DFT results

a shorted capacitor of polar (Pca21) Hf0.5Zr0.5O2 (111) between Ru(0001) electrodes (6 cation planes thick, ordered alloy, hcp Ru strained to fit the film, abrupt single-domain model, polarization counted from cubic fluorite, with 1 O added for each outermost cation at its top interface, at the top electrode) was studied in r2SCAN+rVV10 (remark: this method missed its lab check; includes any change in the interface's bonding), where its change in the electron barrier on polarization switching (pointing away from the electrode minus toward it) equals 0.01 eV, its change in the electron barrier on polarization switching (pointing away from the electrode minus toward it, scaled to a thick film) equals 0.01 eV and its effective screening length equals 0.002 Å.
Within r2SCAN+rVV10, a shorted MIM capacitor with a wurtzite GaN(0001) dielectric and Ir(111) electrodes (8 cation planes in the film, lattice mismatch taken up by straining the fcc iridium, sharp-interface monodomain model) (remark: this method missed its lab check; includes any change in the interface's bonding) is found to have a change in the electron barrier on polarization switching (pointing away from the electrode minus toward it) of -0.56 eV, a change in the electron barrier on polarization switching (pointing away from the electrode minus toward it, scaled to a thick film) of -0.55 eV and an effective screening length of -0.018 Å.
a shorted capacitor of polar (Pca21) Hf0.5Zr0.5O2 (001) between W(110) electrodes (8 cation planes thick, ordered alloy, bcc W strained to fit the film, abrupt single-domain model, polarization counted from cubic fluorite, with Ti in place of all the outermost cations at its top interface, at the bottom electrode) was studied in PBEsol with a finer k-mesh on r2SCAN+rVV10 geometries (remark: the same calculation in r2SCAN+rVV10 missed its lab check; includes any change in the interface's bonding), where its change in the electron barrier on polarization switching (pointing away from the electrode minus toward it) equals -0.24 eV.
Within TASK on r2SCAN+rVV10 geometries, a shorted MIM capacitor with a wurtzite Al0.67Sc0.33N(0001) dielectric and Ir(110) electrodes (tFE = 8 cation layers, ordered alloy (minority-cation zigzag chains), Ir (fcc) strained to the FE, abrupt interfaces, single domain) (remark: the same calculation in r2SCAN+rVV10 missed its lab check; includes any change in the interface's bonding) is found to have a change in the electron barrier on polarization switching (pointing away from the electrode minus toward it) of 0.70 eV.
Within LDA on r2SCAN+rVV10 geometries, a shorted capacitor of polar (Pca21) Hf0.5Zr0.5O2 (001) between Mo(110) electrodes (8 cation planes thick, ordered alloy, bcc Mo strained to fit the film, abrupt single-domain model, polarization counted from cubic fluorite, with Y in place of all the outermost cations and 1/2 O removed for each outermost cation at its top interface, at the top electrode) (remark: the same calculation in r2SCAN+rVV10 missed its lab check; includes any change in the interface's bonding) is found to have a change in the electron barrier on polarization switching (pointing away from the electrode minus toward it) of 1.98 eV.
Within PBEsol on r2SCAN+rVV10 geometries, a shorted capacitor of polar (Pca21) Hf0.5Zr0.5O2 (001) between N-ended WN(0001) electrodes (8 cation planes thick, ordered alloy, NiAs-type WN strained to fit the film, abrupt single-domain model, polarization counted from cubic fluorite) (remark: the same calculation in r2SCAN+rVV10 missed its lab check; the electrode is strained by up to 7.2%; the relaxation didn't fully converge; an electrode reconstructed; includes any change in the interface's bonding) is found to have a change in the electron barrier on polarization switching (pointing away from the electrode minus toward it) of -1.35 eV.
a shorted capacitor of polar (Pca21) ZrO2 (001) between Ru(0001) electrodes (8 cation planes thick, hcp Ru strained to fit the film, abrupt single-domain model, polarization counted from cubic fluorite) was studied in PBEsol with a finer k-mesh on r2SCAN+rVV10 geometries (remark: the same calculation in r2SCAN+rVV10 missed its lab check; the electrode is strained by up to 5.5%; includes any change in the interface's bonding), where its change in the electron barrier on polarization switching (pointing away from the electrode minus toward it) equals -0.17 eV.
Within PBEsol on r2SCAN+rVV10 geometries, a shorted capacitor of wurtzite Al0.67Sc0.33N (0001) on Pt(111) and under Ti-ended TiN(111) (8 cation planes thick, ordered alloy with zigzag chains of the rarer cation, fcc Pt and rock-salt TiN strained to fit the film, abrupt single-domain model, at the bottom electrode) (remark: the same calculation in r2SCAN+rVV10 missed its lab check; the top electrode is strained by up to 5.6%; includes any change in the interface's bonding) is found to have a change in the electron barrier on polarization switching (pointing away from the electrode minus toward it) of -0.36 eV.